## amorphous In-Ga-Zn oxide (In:Ga:Zn = 2:1:2), Zn atom (bonded to 4 O and 1 H; to 4 O without the defect; 1.90 Å from the defect) at interstitial H (charge -1; as H on metal; nearest metals In at 1.8 Å, Zn at 1.9 Å, Ga at 2.7 Å, Zn at 2.8 Å and In at 3.6 Å)
r²SCAN results
remark: not checked against measurements; a learned potential made the glass; usually not the lowest form at this charge; includes a lasting rearrangement of the glass; without the cell's charged background, about 0.2 eV higher per unit of positive charge; with the core hole its sign may differ
initial-state Zn 1s binding-energy shift (relative to its element's mean in the defect-free film): 0.35 eV
initial-state Zn 1s binding-energy shift (relative to the same atom without the defect): 0.34 eV

## amorphous Ga-Zn oxide (Ga:Zn = 1:1), Zn atom (bonded to 4 O; 2.11 Å from the defect) at an O vacancy holding one H (charge +1; as H on metal; the missing O was bonded to 1 Ga and 3 Zn; nearest metals Zn at 2.0 Å, Zn at 2.0 Å, Ga at 2.1 Å, Zn at 2.1 Å and Ga at 3.2 Å)
r²SCAN results
remark: not checked against measurements; a learned potential made the glass; without the cell's charged background, about 0.2 eV higher per unit of positive charge; with the core hole its sign may differ
initial-state Zn 1s binding-energy shift (relative to its element's mean in the defect-free film): 0.11 eV
initial-state Zn 1s binding-energy shift (relative to the same atom without the defect): 0.07 eV

## non-crystalline In–Ga–Zn oxide with [In]:[Ga]:[Zn] = 3:1:2, Zn atom (bonded to 4 O; 3.99 Å from the defect) at interstitial H (charge -1; as a hydroxyl; nearest metals Ga at 2.3 Å, Zn at 2.6 Å, In at 2.7 Å, Ga at 2.8 Å and In at 2.8 Å)
r²SCAN results
remark: not checked against measurements; a learned potential made the glass; it may ionize in a larger cell; metals trap two of the electrons, and in HSE06 such forms are almost never as stable as charge +1; without the cell's charged background, about 0.2 eV higher per unit of positive charge; with the core hole its sign may differ
initial-state Zn 1s binding-energy shift (relative to its element's mean in the defect-free film): -0.07 eV
initial-state Zn 1s binding-energy shift (relative to the same atom without the defect): -0.07 eV

## amorphous gallium zinc oxide with an atomic Ga:Zn ratio of 1:5, Zn atom (bonded to 4 O; 2.59 Å from the defect) at an O vacancy with one H 2.1 Å away (charge -1; as H on metal; the missing O was bonded to 1 Ga and 2 Zn; the metals nearest to the vacant site are Ga at 1.4 Å, Zn at 1.7 Å, Zn at 1.7 Å, Zn at 2.9 Å and Ga at 3.2 Å)
r²SCAN results
remark: not checked against measurements; a learned potential made the glass; metals trap two of the electrons, and in HSE06 such forms are almost never as stable as charge +1; without the cell's charged background, about 0.2 eV higher per unit of positive charge; with the core hole its sign may differ
initial-state Zn 1s binding-energy shift (relative to its element's mean in the defect-free film): -0.08 eV
initial-state Zn 1s binding-energy shift (relative to the same atom without the defect): -0.16 eV

## non-crystalline In–Ga–Zn oxide with [In]:[Ga]:[Zn] = 5:1:3, Zn atom (neighbours O at 1.92, 1.95 and 1.98 Å; H at 1.77 Å; nearest metal In at 2.98 Å; 1.76 Å from the defect) at an O vacancy holding one H (charge -1; as H on metal; the missing O was bonded to 4 In; nearest metals In at 1.7 Å, In at 1.8 Å, In at 2.2 Å, In at 2.4 Å and Zn at 3.2 Å)
r²SCAN results
remark: not checked against measurements; a learned potential made the glass; it may ionize in a larger cell; metals trap two of the electrons, and in HSE06 such forms are almost never as stable as charge +1; without the cell's charged background, about 0.2 eV higher per unit of positive charge; with the core hole its sign may differ
initial-state Zn 1s binding-energy shift (relative to its element's mean in the defect-free film): 0.17 eV
initial-state Zn 1s binding-energy shift (relative to the same atom without the defect): -0.08 eV

## amorphous indium zinc oxide with an atomic In:Zn ratio of 2:1, Zn atom (bonded to 4 O; to 5 O without the defect; 3.30 Å from the defect) at interstitial H (charge -1; as H on metal; nearest metals In at 1.9 Å, In at 2.0 Å, In at 2.2 Å, In at 3.0 Å and Zn at 3.3 Å)
r²SCAN results
remark: not checked against measurements; a learned potential made the glass; usually not the lowest form at this charge; includes a lasting rearrangement of the glass; without the cell's charged background, about 0.2 eV higher per unit of positive charge; with the core hole its sign may differ
initial-state Zn 1s binding-energy shift (relative to its element's mean in the defect-free film): 0.24 eV
initial-state Zn 1s binding-energy shift (relative to the same atom without the defect): 0.15 eV

## non-crystalline In–Ga–Zn oxide with [In]:[Ga]:[Zn] = 2:1:3, Zn atom (neighbours O at 1.98, 2.16, 2.17, 2.25 and 2.37 Å; H at 1.74 Å; nearest metal Zn at 2.48 Å; 1.74 Å from the defect) at an O vacancy holding one H (charge +1; as H on metal; the missing O was bonded to 1 In, 1 Ga and 2 Zn; nearest metals Zn at 1.8 Å, Zn at 1.9 Å, In at 2.2 Å, Ga at 2.3 Å and Zn at 3.4 Å)
r²SCAN results
remark: not checked against measurements; a learned potential made the glass; without the cell's charged background, about 0.2 eV higher per unit of positive charge; with the core hole its sign may differ
initial-state Zn 1s binding-energy shift (relative to its element's mean in the defect-free film): 0.33 eV
initial-state Zn 1s binding-energy shift (relative to the same atom without the defect): 0.67 eV

## amorphous In-Zn oxide (In:Zn = 1:2), Zn atom (bonded to 4 O; 3.70 Å from the defect) at an O vacancy holding one H (charge +1; as H on metal; the missing O was bonded to 2 In and 2 Zn; nearest metals Zn at 1.9 Å, In at 2.3 Å, Zn at 2.6 Å, In at 2.7 Å and Zn at 3.1 Å)
r²SCAN results
remark: not checked against measurements; a learned potential made the glass; without the cell's charged background, about 0.2 eV higher per unit of positive charge; with the core hole its sign may differ
initial-state Zn 1s binding-energy shift (relative to its element's mean in the defect-free film): -0.04 eV
initial-state Zn 1s binding-energy shift (relative to the same atom without the defect): -0.02 eV